First-principles data

| crystal | system | theory | remark | result |
|---|---|---|---|---|
| α-cristobalite SiO2(101) surface with 4.9 single silanol groups per nm² | band of the Mo-O stretch of OH bonded to Mo (mixed with the motion of the slab's own bonds; one mode per cell) at the reacting site after the step O-MoCl3(OH)* + H2O → O-MoCl2(OH)2* + HCl (earlier: MoCl5 binds at O-H and loses Cl as HCl, then H2O replaces the grafted group's Cl with OH, releasing HCl), lateral cell size 1.6 nm² | DFT (PBEsol) | the product may have lower forms | average length of the bonds undergoing the stretching vibration 1.875 angstrom |
| clean (0001) surface of hexagonal La2O3 | N atom (bonded to 2 C and Hf, and to La of the surface; one of 3 alike) of intact adsorbed Hf(NMe2)4, surface concentration Γ = 0.83 nm⁻² | PBEsol ΔSCF on r2SCAN+rVV10 geometries | not checked against measurements; a little less sure, as it converged slowly | ΔEB(N 1s) vs. N bonded to 2 C and 1 Hf in Hf(NMe2)4(g) -0.59 eV |
| amorphous-phase GeSe2 | one CO molecule, energetically preferred site in one glass model, centered 1.74 Å from the nearest atom of the unperturbed network, closest approach C–Se at 3.22 Å, guest at rest | r2SCAN+rVV10 | a learned potential made the glass; counted from a lower form of the glass | guest harm. vib. freq. (highest, glass fixed) 2150 cm-1; harmonic vibrational frequency of the guest's 2nd highest mode with the glass atoms frozen 150 cm-1; 3rd largest harmonic wavenumber of the guest species with the host immobilized 130 cm-1; 4th highest guest harmonic frequency in the frozen-host approximation 100 cm-1; 5th highest guest harmonic frequency in the frozen-host approximation 60 cm-1; 6th highest guest harmonic frequency in the frozen-host approximation 50 cm-1 |
| gas-phase conversion of AlH(C2H5)2 to AlH2(C2H5) via protonolysis by H2 with release of C2H6 | - | transition-state theory with Eckart tunneling on PBE0-D3(BJ)//ωB97X-D3(BJ) | the same calculation in ωB97M-V missed its lab check on rates | log10 of the high-pressure-limit rate constant (cm³ molecule⁻¹ s⁻¹) at 100 °C -24.1; log10 of the high-pressure-limit rate constant (cm³ molecule⁻¹ s⁻¹) at 200 °C -21.7; log10 of the high-pressure-limit rate constant (cm³ molecule⁻¹ s⁻¹) at 300 °C -20.1; log10 of the high-pressure-limit rate constant (cm³ molecule⁻¹ s⁻¹) at 400 °C -18.9 |
| C on O's site with added H near the interface of amorphous HfO2 on amorphous InGaZnO4 | 0.9 Å into the amorphous InGaZnO4 from interface 1 | TASK | one site in one model; one charge is only metastable; the glass itself may hold the carrier; includes a wider rearrangement of the stack; an unsure charge correction; the same calculation in HSE06 missed its lab check | (+5/+4) charge transition level above the a-InGaZnO4 VBM 2.68 eV; (+3/-1) charge transition level above the a-InGaZnO4 VBM 2.78 eV |
| zinc-blende GaP | Mn substitutional on Ga, charge 0, spin 2, about C3v symmetry, nucleus: Ga with 4 P at 2.36 to 2.37 Å, 3.82 Å from the atom with the most spin, mean of 3 alike | DD-PBE0 on HSE06 geometries | the isotropic part lacks core polarization | Fermi contact term for ⁶⁹Ga 14.6 MHz; axial hyperfine coupling constant b of ⁶⁹Ga (with A∥ = a + 2b) -0.14 MHz |
| pristine (11-20) facet of AlN | neutral Zn atom on Al's site, periodic cell with a 1.07 nm² cross section | r2SCAN+rVV10 | its k-points omit Γ, so the gap may be too wide | calculated gap of the thin slab with its surface states (with Zn in the fifth atomic layer) 0.26 eV |
| amorphous-phase HfSiO4 | reaction Hf-O + H2S → Hf-SH + H-O of one molecule with one Hf-O bond, for one 2.07 Å bond chosen as representative, with 6 O around the Hf under attack and 1 Si plus 2 Hf around the leaving O, at 100° and 141° to the bond | r2SCAN on r2SCAN+rVV10 geometries | the same calculation in r2SCAN+rVV10 missed its lab check on reaction energies; a learned potential made the glass; other bonds change too; the search is unsure in glasses with a metal; the attacked bond doesn't fully break | energy of the product minus that of the free molecule plus the empty glass 1.21 eV |